Within RPBE on rescaled rev-vdW-DF2 geometries, S_Si in C54-TiSi2(131) (Si/Ti termination, site depth 0.5 Å) (lattice constants ordered a < b < c) (remark: the same calculation in rev-vdW-DF2 missed its lab check on pure metals; run without spin, though it may be magnetic) is found to have a ΔE for host + H2S(g) → host with S replacing one Si + H2(g) + Si(s) of -0.32 eV and an E_seg (vs. equivalent site 4.6 Å deep, negative when this site is preferred) of -0.62 eV.
substitutional B at a lattice site 2.0 Å below the ferromagnetic Ni(111) surface was studied in RPBE on rescaled rev-vdW-DF2 geometries (remark: the same calculation in rev-vdW-DF2 missed its lab check on pure metals), where its B-for-Ni substitutional energy with μ(B) = E(BH3, gas) − (3/2)E(H2, gas) and μ(Ni) = E(FM bulk Ni) per atom equals -0.18 eV and its E_seg (vs. equivalent site 4.0 Å deep, negative when this site is preferred) equals -0.16 eV.
the Zr_Nb defect 1.2 Å beneath the Si-terminated (10-12) surface of NbSi2 was studied in RPBE on rescaled rev-vdW-DF2 geometries (remark: the same calculation in rev-vdW-DF2 missed its lab check on pure metals), where its substitution energy E_sub (Zr on the Nb site, elemental solid reference states) equals -0.22 eV and its E_seg (vs. equivalent site 4.1 Å deep, negative when this site is preferred) equals -0.45 eV.
Within BEEF-vdW on rescaled rev-vdW-DF2 geometries, In on one N site 4.3 Å below the TiN(100) surface (remark: the same calculation in rev-vdW-DF2 missed its lab check on pure metals; run without spin, though it may be magnetic) is found to have an E_sub(In_N) with μ_In = E(InH3, g) − 3/2 E(H2) and μ_N = E(NH3, g) − 3/2 E(H2) of 8.53 eV.
substitutional B on one Al site 2.9 Å below the Al-terminated NiAl(100) surface was studied in rev-vdW-DF2 (remark: this method missed its lab check on pure metals; the clean slab may be magnetic), where its B-on-Al defect formation energy E_f (chemical potentials: gas-phase BH3 − 3/2 H2 for B, elemental solid for Al) equals 0.91 eV.
the S_Zr defect 4.3 Å beneath the Si-terminated (021) surface of ZrSi2 (c < a < b setting, S moves off the lattice site on relaxation) was studied in rev-vdW-DF2 (remark: this method missed its lab check on pure metals), where its ΔE for host + H2S(g) → host with S replacing one Zr + H2(g) + Zr(s) equals 4.18 eV and its E_seg (vs. equivalent site 4.6 Å deep, negative when this site is preferred) equals 0.34 eV.
Within BEEF-vdW on rescaled rev-vdW-DF2 geometries, H in place of one Ru atom 2.3 Å below the stepped Ru(10-15) surface (H sits at the side of the vacancy, whose formation is included) (remark: the same calculation in rev-vdW-DF2 missed its lab check on pure metals; metastable, as the impurity lies lower away from the site) is found to have an E_f(H_Ru) with μ_H = ½ E(H2, g) and μ_Ru from bulk Ru of 2.09 eV and an E_seg (vs. equivalent site 3.9 Å deep, negative when this site is preferred) of -0.54 eV.
Within RPBE on r2SCAN geometries, substitutional Ti on the Ni site in amorphous Ni55W45 (sample mean, one value per site) (remark: not checked against measurements; a learned potential made the glass) is found to have a substitutional formation energy referenced to bulk Ti and bulk Ni of -0.19 eV.
Sb_Mo defect 1.2 Å beneath the Si-terminated hexagonal MoSi2(10-11) surface (Sb moves off-site on relaxation) was studied in BEEF-vdW on rescaled rev-vdW-DF2 geometries (remark: the same calculation in rev-vdW-DF2 missed its lab check on pure metals; metastable, as the impurity lies lower away from the site), where its Sb-on-Mo defect formation energy E_f (chemical potentials: gas-phase SbH3 − 3/2 H2 for Sb, elemental solid for Mo) equals 0.33 eV and its E_seg (vs. equivalent site 4.6 Å deep, negative when this site is preferred) equals -4.30 eV.
Within BEEF-vdW on rescaled rev-vdW-DF2 geometries, Sc_Ni in NiSi(111) (Ni/Si-terminated, site depth 1.7 Å) (scandium atom shifts off its nominal site on relaxing, crystal axes b < a < c) (remark: the same calculation in rev-vdW-DF2 missed its lab check on pure metals; a host atom moved far off its site; metastable, as a structure with a displaced host atom lies lower) is found to have a Sc-for-Ni substitutional energy E_subst (reference states: pure solid Sc, pure ferromagnetic solid Ni) of 0.37 eV.
substitutional Sb on the Ta site in amorphous Ta4N5 (sample mean, one value per site) was studied in RPBE on r2SCAN geometries (remark: not checked against measurements; a learned potential made the glass), where its substitutional formation energy referenced to bulk Sb and bulk Ta equals 3.69 eV.
Within r2SCAN+rVV10 on rescaled rev-vdW-DF2 geometries, Ni in place of one Ti atom 5.1 Å below the Si/Ti-terminated TiSi(210) surface (axes b < c < a) (remark: the same calculation in rev-vdW-DF2 missed its lab check on pure metals) is found to have an energy change on replacing one Ti with Ni (solid Ti and ferromagnetic solid Ni reservoirs) of 2.42 eV.
Ag_Si in Ti5Si3(0001) (Si/Ti-terminated, site depth 2.6 Å) was studied in RPBE on rescaled rev-vdW-DF2 geometries (remark: the same calculation in rev-vdW-DF2 missed its lab check on pure metals), where its substitution energy E_sub (Ag on the Si site, elemental solid reference states) equals 2.66 eV and its E_seg (vs. equivalent site 5.1 Å deep, negative when this site is preferred) equals -0.17 eV.
Within PBEsol on r2SCAN geometries, V on W's site in amorphous W39Si23N38 (mean over sites) (remark: not checked against measurements; a learned potential made the glass) is found to have a substitutional formation energy referenced to bulk V and bulk W of -1.04 eV.
Rh(110) with one Rh atom 5.2 Å below the surface replaced by Sc was studied in RPBE on rescaled rev-vdW-DF2 geometries (remark: the same calculation in rev-vdW-DF2 missed its lab check on pure metals; run without spin, though it may be magnetic), where its substitution energy E_sub (Sc on the Rh site, elemental solid reference states) equals -2.01 eV.
Within r2SCAN, substitutional Si on the Ru site in amorphous Ru46W28N26 (sample mean, one value per site) (remark: not checked against measurements; a learned potential made the glass; only 2 sites gave a value) is found to have a substitutional formation energy referenced to bulk Si and bulk Ru of -0.95 eV.
substitutional Y on the Ta site in amorphous Cu50Ta50 (sample mean, one value per site) was studied in PBEsol on r2SCAN geometries (remark: not checked against measurements; a learned potential made the glass; only 2 sites gave a value), where its substitutional formation energy referenced to bulk Y and bulk Ta equals 0.84 eV.
Within rev-vdW-DF2, a substitutional Ni atom in the top layer of Mo(100) (remark: this method missed its lab check on pure metals) is found to have an energy change on replacing one Mo with Ni (solid Mo and ferromagnetic solid Ni reservoirs) of -0.79 eV.
substitutional Hf on the Ta site in amorphous Ir45Ta55 (sample mean, one value per site) was studied in RPBE on r2SCAN geometries (remark: not checked against measurements; a learned potential made the glass; only 2 sites gave a value), where its substitutional formation energy referenced to bulk Hf and bulk Ta equals 0.19 eV.
the Rh_Pt defect 4.0 Å beneath the Si-terminated (011) surface of PtSi (lattice parameters b < a < c) was studied in r2SCAN+rVV10 on rescaled rev-vdW-DF2 geometries (remark: the same calculation in rev-vdW-DF2 missed its lab check on pure metals), where its substitution energy E_sub (Rh on the Pt site, elemental solid reference states) equals -0.57 eV.
Within RPBE on rescaled rev-vdW-DF2 geometries, substitutional Pd on the Ta site 0.6 Å below the N-terminated ε-TaN(10-11) surface (remark: the same calculation in rev-vdW-DF2 missed its lab check on pure metals) is found to have a substitution energy E_sub (Pd on the Ta site, elemental solid reference states) of 1.37 eV.
Within RPBE on rescaled rev-vdW-DF2 geometries, H substituted for a single top-layer atom at the (0001) face of ferromagnetic Co (H relaxed to one side of the vacancy, including the energy of vacancy formation) (remark: the same calculation in rev-vdW-DF2 missed its lab check on pure metals; metastable, as the impurity lies lower away from the site) is found to have an E_subst(H_Co) relative to ½ H2(g) and ferromagnetic Co(s) of 0.99 eV and an E_seg (vs. equivalent site 4.0 Å deep, negative when this site is preferred) of -0.86 eV.
Within PBEsol on r2SCAN geometries, substitutional Ga on the Ti site in amorphous TiB2 (sample mean, one value per site) (remark: not checked against measurements; a learned potential made the glass) is found to have a substitutional formation energy referenced to bulk Ga and bulk Ti of 2.81 eV.
substitutional Bi on the Ta site in amorphous Ta75Si25 (sample mean, one value per site) was studied in PBEsol on r2SCAN geometries (remark: not checked against measurements; a learned potential made the glass), where its substitutional formation energy referenced to bulk Bi and bulk Ta equals 2.46 eV.